According to r2SCAN ΔSCF, an O atom (of a hydroxyl; neighbours Zn at 2.01 Å (which has 4 O), Ga at 2.09 Å (5 O), In at 2.25 Å (6 O); H at 0.990 Å; 0.99 Å from the defect) at interstitial H (charge -1; as a hydroxyl; nearest metals Zn at 2.4 Å, Ga at 2.4 Å, Ga at 2.5 Å, Ga at 2.6 Å and In at 2.7 Å) in amorphous InGaZnO4 of low density (5.53 g/cm³) (remark: a learned potential made the glass; metals trap two of the electrons, and in HSE06 such forms are almost never as stable as charge +1; includes a lasting rearrangement of the glass; without the cell's charged background, about 0.2 eV higher per unit of positive charge) has a ΔEB(O 1s) with respect to the pristine-film O average of 0.99 eV. According to rev-vdW-DF2, the surface reaction AlH(CH3)2Cl_ads → AlH(CH3)2_ads + Cl_ads on CoAl(110), Al/Co termination (remark: this method missed its lab check; no saddle, as the path falls straight to the products; further bonds break past the saddle; the top lies below the separated reactants or products) has a forward barrier on the proposed reaction coordinate, measured from the adsorbed reactant of -0.10 eV. At the PBEsol level, the band of the antisymmetric B-H stretch of BH2 bonded to two Ge (one mode per cell) at the reacting site after the step BH3(g) → BH2* + H* (at the two atoms of one dimer (bare Ge and bare Ge)) on clean Si(001)-2×1 (2.4 nm² cell) (remark: the product may have lower forms) shows a vibrational frequency in the harmonic approximation of 2547 cm-1. At the rev-vdW-DF2 level, solid Zr(C17H33N2Si2)(Me) (C17H33N2Si2 has SMILES CC(C)(C)[N-][Si](C)(C)c1cc[c-]([Si](C)(C)[N-]C(C)(C)C)c1) (crystal of discrete molecules packed in P21/c, 4 f.u. in the primitive cell) shows a mass density of 1.295 g cm⁻³ and a lattice constant along the unique axis of 13.851 Å. According to optB88-vdW//r2SCAN+rVV10, the reaction [C4H9S]* + Hf(MeCp)2Me(OMe) → Me* + [C4H9S]Hf(MeCp)2(OMe)* (Hf(MeCp)2Me(OMe) = methoxo(methyl)bis(methylcyclopentadienyl)hafnium) at a full inhibitor layer of butanethiol (bound by BuSH → C4H9S* + ½ H2; 6.1 per nm²) on clean Cu(111) (1.48 nm² surface unit cell) (remark: not checked against measurements; a product has no bond to the surface, and might desorb; a surface atom is drawn up, over an unknown barrier) has a final-state energy with products adsorbed, relative to reactants at infinite separation of 0.53 eV. At the scalar-relativistic MP2 level, a two-atom system of uncharged Ar and Ni in free space (lowest-energy electronic solution found, head-on encounter, energy as ECM) (remark: not checked against measurements; less sure, as one determinant describes the pair poorly) shows a minimum internuclear distance at a collision energy of 1 eV of 1.971 Å. At the transition-state theory on r2SCAN+rVV10 level, the reaction Co(CO)3(NO) → Co(CO)2(NO)* + CO on amorphous Si3N4 surface with 4.3 NH2 nm⁻² and 4.3 NH nm⁻² (in-plane cell area 1.16 nm², pressure of the gas 10 Pa) (remark: not checked against measurements; its edge-sharing tetrahedra may be unusually reactive; one patch of a glass that a learned potential made; the slab has a lower form) shows an Ea for desorption of the gaseous product (Arrhenius, 250 °C) of 0.14 eV, a log10(A_des / s⁻¹) for the gaseous product at 250 °C of 13.9 and a log10 of the desorption rate constant of the gaseous product in s⁻¹ at 250 °C of 12.6. According to r2SCAN+rVV10, polar o-HfO2 with 3.12% of the cations replaced by Te (no applied stress, one SQS realization with cell contents Hf31TeO64) has a tr(ε^S)/3 (static, relative) of 21.8, a static dielectric tensor component ε11 at fixed strain, with 1 along the long axis a of 20.0, a κ along b (static, fixed strain) of 23.6 and a static dielectric constant along the polar c axis at fixed strain of 21.7. According to PBEsol on HSE06 geometries, interstitial Ti in 4H-SiC (4H polytype, charge +2, spin 1, about C3v symmetry, nucleus: Si with 4 C at 1.84 to 1.97 Å and 1 Ti at 2.52 Å, 2.52 Å from the atom with the most spin, mean of 3 alike) (remark: the isotropic part lacks core polarization) has an isotropic part of the ²⁹Si hyperfine tensor of 5.09 MHz and a ²⁹Si anisotropic hyperfine parameter b (with A∥ = a + 2b) of 0.29 MHz. At the RPBE//rev-vdW-DF2 level, the elementary step AlBrI3* + * → AlI3* + Br* on Al3Ti(110) with Al termination shows an Ea from the adsorbed reactant of 0.84 eV. According to r2SCAN-D4/SMD//B3LYP-D4 with no outer waters, [TiO(OH)4]²⁻(aq) + C4H6O6(aq) ⇌ [Ti(C4H3O6)(OH)3(H2O)]²⁻(aq) + H2O (ligand, in any protonation state: L-tartrate) (remark: not checked against measurements, and ωB97M-V/SMD's mean absolute error on binding constants is 8.1 log units) has a base-10 logarithm of the equilibrium constant at 25 °C of 26.1. At the r2SCAN on PBEsol geometries level, site-exchange disorder in Al3Hf in I4/mmm, no. 139 (DO22 structure, LRO = 0.75, vs. 1 when fully ordered and 0 for random site occupancy) shows an approximate relative contribution of hafnium to the PDOS at EF of 76 % and an approximate relative contribution of aluminum to the PDOS at EF of 24 %. According to RPBE on r2SCAN geometries, Mo_Al at the unstable stacking fault (USF) of the [001](110) slip system in RuAl in Pm-3m, no. 221 (remark: not checked against measurements; the reference site may not be converged; the straight path's top, though a path that relaxes sideways is lower) has a ΔE_seg (site adjacent to the fault plane, nearest position, negative = segregation favored) of 0.754 eV and a ΔE_seg (most favorable site near the fault, negative = segregation favored) of 0.016 eV. According to rev-vdW-DF2, the splitting of surface-bound Ta(NH2)Br3 into surface-bound TaBr3 and NH2 on the nitrogen-terminated (10-11) face of the epsilon phase of TaN (remark: this method puts whole depositions too far uphill) has an energy change of the surface reaction, each species adsorbed on its own of -0.56 eV. According to r2SCAN + harmonic transition-state theory, an O vacancy close to the SiO2/Al0.25Ga0.75N interface for the two polar orientations of Al0.25Ga0.75N (1.0 Å into the amorphous SiO2 from interface 1, the metal face, (0001), of Al0.25Ga0.75N against SiO2, total charge 0, reaction: the O vacancy + H2 → 2 H on its cations) (remark: one path at one site in one model; the reactants have a lower arrangement; only H's modes are counted; no tunnelling; not checked against measurements) has a forward kinetic isotope effect, kH/kD, at 125 °C of 2.4 and a forward kinetic isotope effect, kH/kD, at 400 °C of 2.1. According to r2SCAN-D4//ωB97X-D3(BJ), the gas-phase reaction Ru(dmbd)(CO)2 + Si(OH)(NH2)3 → RuH(OSi(NH2)3)(dmbd)(CO)2 (second reactant: a molecular model of a silanol on nitride; surface modeled: silicon nitride; dmbd: 2,3-dimethylbutadiene) (remark: not checked against measurements; part of the path wasn't followed, so the barrier may be higher) has a ΔH‡ (298 K, singlet path, vs. separated reactants) of 71.6 kJ/mol. At the r2SCAN+rVV10 level, initially bare Ge(100), with buckled dimers (p(2×2)), after adsorbing 12.5 Br per nm² (1.28 nm² cell) (remark: a rebuilt layer, which a real surface needn't reach) shows a pre-modification mean Bader charge of surface Ge that becomes bonded to 1 added Br of 0.00 e, an average Bader charge on surface Ge atoms with 1 added Br, after surface modification of 0.39 e, an initial mean bond distance to back-bonded Ge neighbors, intact bonds, for surface Ge that takes up 1 added Br of 2.495 Å and a final mean length of surviving Ge–Ge back bonds at surface Ge coordinated by 1 added Br of 2.471 Å. At the r2SCAN+rVV10 on rescaled r2SCAN geometries level, interstitial O in Rh in Fm-3m, no. 225 (lowest-energy site, O coordinated by 4 Rh, O from H2O with H2 released) (remark: the same calculation in r2SCAN missed its lab check on heats of solution) shows a heat of solution without zero-point correction of 3.52 eV and an E_sol incl. r2SCAN ZPE of 3.33 eV. At the r2SCAN level, the MnP-type PtSi(010) / O (3 atoms/nm²) / MnP-type PtSi(010) stack (layers listed bottom to top, close-packed directions aligned) (remark: this method missed its lab check; an idealized interface; the parted faces rebuild; a lower structure may exist) shows a work of separation W_sep at the weakest plane of 2.46 J m⁻². At the optB88-vdW//rev-vdW-DF2 level, Mo–ligand bond cleavage in Mo((CH3)3CN)(N(CH3)2)* yielding Mo(N(CH3)2)* + (CH3)3CN* on Mo(111) (remark: the same calculation in rev-vdW-DF2 missed its lab check) shows an Ea from the adsorbed reactant of 1.23 eV. According to ωB97M-V/SMD//B3LYP-D4, the first transition state in the aqueous cleavage of the Si-N bond of Si(NH2)2F-NHSiH3 (a cluster model of silicon nitride) by water (6 further explicit waters, in pure water, associative path; at this point: Si-O forms) has a Wiberg index of the scissile Si–N bond to the leaving group of 0.77, an IAO atomic charge at the Si centre of 1.84 e, a leaving-nitrogen IAO charge of -1.20 e and a WBI(Si–O, forming) of 0.13. According to r2SCAN+rVV10, a 2-atom iridium nucleus on the clean TaC(100) surface (lowest-energy non-flat-lying structure) has a d_min(Ir-Ir) in the cluster of 2.29 Å, a d_min(C_surf) of 1.94 Å, a Bader charge transfer from the cluster to the support (positive when the cluster loses electrons) of -0.79 e, a sum of the Hirshfeld spin moments of the cluster atoms of 1.4 μ_B and a cluster–substrate binding energy excluding the relaxation of the detached cluster (positive = bound) of 5.76 eV. At the HSE06 on r2SCAN geometries level, one extra Mo atom in amorphous SiC:H containing 42% H (charge state q = 0, lowest-energy site per supercell, averaged over supercells) (remark: not checked against measurements; the glass is a bond-switching model) shows a solution energy (atomic Mo reference) of -2.70 eV. At the r2SCAN+rVV10 level, H2 adsorbed on Cu2O(100) with 5.6 bridging OH per nm² (a model of copper's native oxide), carrying the product of Ru(tmm)(CO)3 → Ru(tmm)(CO)2* + CO (1.43 nm² surface unit cell) (remark: the precursor's own reaction is doubtful) shows a Δμ per cell on adsorption (positive for positive end outward) of 0.01 e Å and a zero-point vibrational energy correction to E_ads of 0.04 eV.